Task: estimate the LDA result for tetragonal Ga2SbSe in P4/mmm.
Answer: average volume per atom 21.7 Å^3/atom

Q: What does PBEsol give for monoclinic RbAgO2 in C2/c?
A: The ε_s is 6.4.

Q: What does OFR2 give for tetragonal PtNi4Al5 in P4/mmm?
A: The N(E) within ~0.2 eV of E_F is 0.408 states/eV per atom.

Q: What does PBEsol give for triclinic ZnCdSn2P3As in P1 (under biaxial strain of -1% in the (001) plane)?
A: The average volume per atom is 24.1 Å^3/atom.